DFT results

At the optB88-vdW//rev-vdW-DF2 level, the reaction Al(N(CH3)2)(dmap)* → Al(N(CH3)2)* + dmap* on Al-terminated NiAl(100) (dmap: 1-dimethylamino-2-propoxide) (remark: this method puts whole depositions too far uphill) shows a reaction energy (each species adsorbed separately) of 0.03 eV.
According to RPBE//rev-vdW-DF2, the reaction Hf(NH2)F2* → Hf(NH2)F* + F* on Hf/N-terminated HfN(100) (remark: this method puts whole depositions too far uphill) has a reaction energy (each species adsorbed separately) of 0.20 eV.
According to RPBE//r2SCAN+rVV10, the reaction O-H* + Al2Cl6 → O-Al2Cl5* + HCl (first ligand exchange) on hydroxylated α-Al2O3 (0001) with a bridging OH density of 15.3 nm⁻² (computational cell spanning 1.37 nm^2) (remark: not checked against measurements) has a reaction energy (from the separated reactants to the separated products, at the best site found) of -0.69 eV.
According to rev-vdW-DF2, the reaction Ti(CH3)Cp2* → Ti(CH3)(Cp)* + (Cp)* on Si-terminated C49-TiSi2(021) (axes a < c < b) (remark: this method puts whole depositions too far uphill) has a reaction energy (each species adsorbed separately) of -0.71 eV.
According to RPBE//rev-vdW-DF2, the reaction Co(NO)* → Co* + NO* on Co/Si-terminated CoSi2(110) (remark: this method puts whole depositions too far uphill) has a reaction energy (each species adsorbed separately) of -0.85 eV.
At the HSE06-D3(BJ)//r2SCAN+rVV10 level, the reaction NH3(g) → NH2* + H* (dissociative adsorption) at the two atoms of one dimer (bare As and bare As) on clean GaAs(001)-c(4×4)β (the dimer is the middle one of its block, 1.28 nm² cell) (remark: not checked against measurements; other bonds change too) shows a reaction energy (from the separated reactants to the product) of 1.58 eV.
At the rev-vdW-DF2 level, NH3* → NH2* + H* on Cp-precovered Rh(211) (1.7 Cp/nm²) (periodic surface cell of 1.78 square nanometres) (remark: not checked against measurements; the search may have missed a lower arrangement of the layer) shows a reaction energy (each species adsorbed separately) of -0.50 eV.
At the rev-vdW-DF2 level, the reaction NHN* → NH* + N* on Pt(111) (remark: not checked against measurements) shows a reaction energy (each species adsorbed separately) of -0.68 eV.
At the RPBE//rev-vdW-DF2 level, the reaction H2O* + Cl* → HCl* + OH* on Mo(110) precovered with 8.9 Cl per nm² (1.12 nm² cell) (remark: not checked against measurements; the layer rearranges into a higher form than its reference, and a lower one may exist) shows a reaction energy (each species adsorbed separately) of -0.27 eV.
At the RPBE//rev-vdW-DF2 level, the elementary step Al(CH3)2Cl* → Al(CH3)2* + Cl* on D0₂₃-type ZrAl3(110) with Al termination (remark: this method puts whole depositions too far uphill) shows a reaction energy (each species adsorbed separately) of -0.06 eV.
According to HSE06-D3(BJ)//r2SCAN+rVV10, the etch step (*Ge)(*Si)SiCl2 + Cl(g) → (*Ge)SiCl3 + *Si• (Cl• breaking the Si-Si back bond; once the site has reacted with 1 Cl2; Ge in place of one of the site's Si neighbours) on Si(100)-2×1 with the dangling bond of every dimer atom saturated by one Cl (lateral cell size: 1.18 nm²) (remark: not checked against measurements; includes the strain of a crowded layer; without the halogen atom's spin-orbit coupling) has a reaction energy (from the separated reactants to the product, at the best site found) of -2.54 eV.
At the rev-vdW-DF2//r2SCAN+rVV10 level, the etch step *GaCl + HCl(g) → *GaCl-Cl + H (on 1 Sb) (HCl splitting its H-Cl bond; once the site has reacted with 1 HCl) on clean (110) facet of GaSb (lateral cell size: 1.58 nm²) (remark: not checked against measurements; other bonds change too; the product isn't quite the equation's) shows a reaction energy (from the separated reactants to the product) of -0.84 eV.